DFT results

## fcc Rh, (1 1 1) facet, t_film = 11.1 Å
MEAM (force field) results
E_surf: 2.60 J/m2

## rock-salt BaO, (1 1 0) facet, t_film = 6.0 Å
PBEsol results
remark: doubtful: it includes the strain energy of another functional's geometry
E_surf: 1.04 J/m2

## α-B (space group R-3m), (0001) surface, 4.2 Å film
TPSS results
remark: doubtful: it includes the strain energy of another functional's geometry
E_surf: 3.48 J/m2

## NbSiC2 (space group P63mc), (11-20) surface, 4.8 Å film
PBE results
remark: doubtful: it includes the strain energy of another functional's geometry
E_surf: 1.63 J/m2

## ordered Mg0.8Cd0.2Ag (space group No. 123), (1 1 0) facet, t_film = 9.5 Å
PBE results
E_surf: 0.77 J/m2

## MgAg (space group No. 166), (10-10) facet, t_film = 6.0 Å
PET-MAD-S 1.6 (machine-learned potential) results
E_surf: 0.91 J/m2

## WMnAs (space group No. 129), (1 0 0) facet, t_film = 3.8 Å
PBE results
remark: doubtful
E_surf: 1.40 J/m2

## body-centered cubic Nb, (1 1 1) facet, t_film = 7.6 Å
PBE results
remark: doubtful: it includes the strain energy of another functional's geometry
E_surf: 2.40 J/m2
expt.: Nb (Im-3m): mean surface energy 2.1 J/m² (high temperature, printed temperature unit doubtful)